Computed values

| Compound | Space group | Case | Theory | Result | experiment |
|---|---|---|---|---|---|
| KCu3Te2 | C2/m | - | r2SCAN | crystal density 5.70 g/cm3; energy above the lowest-energy combination of other phases 20 meV atom⁻¹; cohesive energy 3.24 eV/atom | - |
| Zr₅Sn₄ | #193 | - | r2SCAN | crystal density 7.69 g/cm3; energy above the lowest-energy combination of other phases -38 meV atom⁻¹; cohesive energy 5.26 eV/atom; electronic density of states at the Fermi level N(E_F) 0.48 per eV per atom | - |
| PtSb₇Te₁₆F₄₈ | #1 | - | r²SCAN+rVV10 | crystal density 5.16 g/cm3; energy above the lowest-energy combination of other phases 135 meV atom⁻¹; cohesive energy 3.43 eV/atom; electronic density of states at the Fermi level N(E_F) 0.13 per eV per atom | - |
| hexagonal HfB₂ | - | - | r²SCAN+rVV10 | crystal density 11.27 g/cm3; energy above the lowest-energy combination of other phases -276 meV atom⁻¹; cohesive energy 7.53 eV/atom; electronic density of states at the Fermi level N(E_F) 0.09 per eV per atom | density = 11.19 g/cm³ (hexagonal, theoretical density), cohesive energy = 494 kcal/mol (derived from formation enthalpy at 298 K) |
| Al4CO4 | Cmc21 | - | r²SCAN+rVV10 | crystal density 2.76 g/cm3; energy above the lowest-energy combination of other phases 26 meV atom⁻¹; cohesive energy 6.31 eV/atom | - |
| RaErAuSe3 | Cmcm | - | r²SCAN+rVV10 | crystal density 8.51 g/cm3; energy above the lowest-energy combination of other phases 11 meV atom⁻¹ | - |
| Li4Ag4Au | I4/mmm | - | r2SCAN | crystal density 7.76 g/cm3; energy above the lowest-energy combination of other phases 17 meV atom⁻¹; cohesive energy 2.59 eV/atom; electronic density of states at the Fermi level N(E_F) 0.26 per eV per atom | - |
| RbFeMo₂O₈ | #164 | - | r²SCAN+U | crystal density 3.63 g/cm3; energy above the lowest-energy combination of other phases -9 meV atom⁻¹ | - |
| Bi₂(SeO₃)₃ | #62 | - | r2SCAN | crystal density 6.02 g/cm3; energy above the lowest-energy combination of other phases 28 meV atom⁻¹; cohesive energy 3.72 eV/atom | - |
| TaTeS | #11 | - | r²SCAN+rVV10 | crystal density 8.08 g/cm3; energy above the lowest-energy combination of other phases 59 meV atom⁻¹; cohesive energy 5.43 eV/atom; electronic density of states at the Fermi level N(E_F) 0.41 per eV per atom | - |
| CsLa₂CuSe₄ | #63 | - | r²SCAN+rVV10 | crystal density 5.47 g/cm3; energy above the lowest-energy combination of other phases -14 meV atom⁻¹; cohesive energy 4.85 eV/atom | - |
| CaPbSe2 | R-3m | - | r²SCAN+rVV10 | crystal density 6.10 g/cm3; energy above the lowest-energy combination of other phases 25 meV atom⁻¹; cohesive energy 4.16 eV/atom | - |
| Y₁₅WPt₁₆P₁₆ | #42 | no spin | r2SCAN | crystal density 9.49 g/cm3; cohesive energy 5.88 eV/atom; electronic density of states at the Fermi level N(E_F) 0.342 per eV per atom | - |
| Sr₄Hg₃Sb | #139 | - | r2SCAN | crystal density 7.00 g/cm3; energy above the lowest-energy combination of other phases 27 meV atom⁻¹; cohesive energy 2.15 eV/atom; electronic density of states at the Fermi level N(E_F) 0.43 per eV per atom | - |
| Mo₃Ir | #223 | - | r2SCAN | crystal density 13.01 g/cm3; cohesive energy 6.10 eV/atom; electronic density of states at the Fermi level N(E_F) 1.099 per eV per atom | - |
| ZrTaB₄ | #191 | - | r2SCAN | crystal density 9.05 g/cm3; energy above the lowest-energy combination of other phases 13 meV atom⁻¹; cohesive energy 7.29 eV/atom; electronic density of states at the Fermi level N(E_F) 0.21 per eV per atom | - |
| CeBi₃S₆ | #11 | - | r²SCAN+rVV10 | crystal density 6.19 g/cm3; energy above the lowest-energy combination of other phases 5 meV atom⁻¹; cohesive energy 3.99 eV/atom | - |
| Cu₂CoO₄ | #227 | - | r²SCAN+U | crystal density 5.90 g/cm3; energy above the lowest-energy combination of other phases 81 meV atom⁻¹; electronic density of states at the Fermi level N(E_F) 0.03 per eV per atom | - |
| NiZr₄O₃(PO₄)(P₂O₇)₃ | #1 | - | r2SCAN | crystal density 2.98 g/cm3; energy above the lowest-energy combination of other phases 102 meV atom⁻¹; cohesive energy 5.88 eV/atom | - |
| Ag₂HgSiSe₄ | #121 | - | r²SCAN+rVV10 | crystal density 6.21 g/cm3; energy above the lowest-energy combination of other phases 29 meV atom⁻¹; cohesive energy 3.13 eV/atom | - |
| XeTe₂O₂F₁₀ | #14 | - | r²SCAN+rVV10 | crystal density 4.31 g/cm3; energy above the lowest-energy combination of other phases 104 meV atom⁻¹; cohesive energy 3.04 eV/atom | XeTe2O2F10 (Cmce): density = 3.64 g/cm³ (X-ray density) |
| CaLu₂O₄ | #62 | - | r2SCAN | crystal density 8.15 g/cm3; energy above the lowest-energy combination of other phases 35 meV atom⁻¹; cohesive energy 6.76 eV/atom | density = 8.09 g/cm³ (CaFe2O4 type, single crystal, X-ray diffraction) |
| Pd₅Zn₂As | #55 | - | r2SCAN | crystal density 10.47 g/cm3; energy above the lowest-energy combination of other phases 0 meV atom⁻¹; cohesive energy 3.77 eV/atom; electronic density of states at the Fermi level N(E_F) 0.34 per eV per atom | - |
| MnRuP | Pnma | - | r2SCAN | crystal density 7.67 g/cm3; energy above the lowest-energy combination of other phases -162 meV atom⁻¹; cohesive energy 4.98 eV/atom; electronic density of states at the Fermi level N(E_F) 0.05 per eV per atom | - |
| KSrBiHfO₆ | #216 | - | r2SCAN | crystal density 7.17 g/cm3; energy above the lowest-energy combination of other phases 22 meV atom⁻¹; cohesive energy 5.28 eV/atom | - |
| Ho₂InSe | #129 | - | r2SCAN | crystal density 8.36 g/cm3; energy above the lowest-energy combination of other phases 154 meV atom⁻¹; electronic density of states at the Fermi level N(E_F) 0.65 per eV per atom | - |
| 4H-BaMnO3 | P63/mmc | - | r2SCAN | crystal density 6.31 g/cm3; energy above the lowest-energy combination of other phases 13 meV atom⁻¹; cohesive energy 5.36 eV/atom | BaMnO3 (β, hexagonal, P63/mmc): density = 6.07 g/cm³ (pycnometry) |
| Ba3Au4Ge4 | Immm | - | r2SCAN | crystal density 8.78 g/cm3; energy above the lowest-energy combination of other phases 21 meV atom⁻¹; cohesive energy 3.85 eV/atom; electronic density of states at the Fermi level N(E_F) 0.50 per eV per atom | - |
| HoFe₃Ge₂ | #62 | - | r2SCAN | crystal density 8.54 g/cm3; energy above the lowest-energy combination of other phases 134 meV atom⁻¹; electronic density of states at the Fermi level N(E_F) 0.34 per eV per atom | - |
| (NH₄)₂C₄O₆N₈·2H₂O | #2 | - | r²SCAN+rVV10 | crystal density 1.78 g/cm3; energy above the lowest-energy combination of other phases 390 meV atom⁻¹; cohesive energy 4.17 eV/atom | - |
| YCuAs2 | P4/nmm | no spin | r2SCAN | crystal density 6.71 g/cm3; cohesive energy 4.37 eV/atom; electronic density of states at the Fermi level N(E_F) 0.204 per eV per atom | - |
| YMn2Ge2 | I4/mmm | - | r2SCAN | crystal density 6.31 g/cm3; cohesive energy 4.26 eV/atom; electronic density of states at the Fermi level N(E_F) 0.484 per eV per atom | YMn2Ge2 (ThCr2Si2 type, I4/mmm): density = 6.63 g/cm³ (powder, 293 K, from lattice constants, neutron diffraction) |